Simulation summary

With DFT-HSE06, we obtain for Cd7S5Se2 [I-4m2] a theoretical largest gap near EF of 1.824 eV and a theoretical energy gap between occupied and unoccupied states of 1.824 eV.
With PET-OMat-S (machine-learned potential), we obtain for a Ta-on-Ca substitution (10-fold site) in Ca3SiO [#74] (1-in-18 replacement) a substitutional energy of 3.6 eV.
Calculations on BaBi2B2O7 [#155] with DFT-PBEsol yield an orientationally averaged effective hole mass (harmonic average) of 1.282 mₑ and a highest Γ-point phonon frequency of the simulation cell of 899.3 cm^-1.
In experiments on bulk HfS2 (P-3m1), the band gap is 2.0 eV (indirect). Calculations on an isolated sheet of HfS2 [#166] (1L) with DFT (LDA) yield a theoretical E_gap of 1.2 eV.
Calculations on the (11-20) surface of Y2NiZnO6 [R-3] (8.1 Å film) with DFT-PBEsol yield a VBM depth below vacuum of 6.2 eV.
Calculations on a neutral missing S atom (site 1 of 3) in Mg2Cd3S3Te2 [#8] (simulation box of 30 atoms) with DFT-r2SCAN yield an average outward relaxation of the first-neighbor shell around the defect of -0.070 Å and a largest displacement of a host atom of 0.428 Å.
With DFT-PBEsol, we obtain for Y2Cu2Ga [Immm] a K0 of 87 GPa.
With DFT-PBEsol, we obtain for a neutral missing N atom in RbC2N2I3 [#59] (simulation box of 32 atoms) a total spin magnetic moment of the cell of 1 μ_B.